Simulation summary

a stack of amorphous Al2O3 on bixbyite In2O3(001) (interface 1) was studied in HSE06 (remark: one small model of the interface; this method missed its lab check), where its valence band offset (VBM of bixbyite In2O3 less that of amorphous Al2O3) equals 0.18 eV and its conduction band offset (CBM of amorphous Al2O3 less that of bixbyite In2O3) equals 2.66 eV. Within r2SCAN, H_i in a-In-Ga-O (In:Ga = 1:5) (180-atom sample no. 3, Fermi level at the conduction band minimum, against ½H2) (remark: a learned potential made the glass; not checked against measurements; includes a lasting rearrangement of the glass) is found to have an E_form at the most stable site (OH beside 2 trapped e⁻, q = -1) of 0.55 eV. Within LAK on r2SCAN geometries, a Zn atom (bonded to 4 O; 3.80 Å from the defect) at interstitial H (charge +1; as a hydroxyl; nearest metals Ga at 2.4 Å, In at 2.6 Å, In at 2.8 Å, Zn at 2.9 Å and Ga at 3.1 Å) in a-InGaZnO4 (cooling rate 270 K/ps) (remark: such values missed their lab check; a learned potential made the glass) is found to have a ⁶⁷Zn quadrupole coupling constant (C_Q) of 25.6 MHz. gaseous ZrCl(OH) (name: chloro(hydroxo)zirconium) was studied in ωB97X-D3(BJ) (remark: a ground state's spin is unsure), where its Zr–Cl distance equals 2.379 Å, its Zr–O distance equals 1.923 Å and its ∠Cl–Zr–O equals 145 degrees.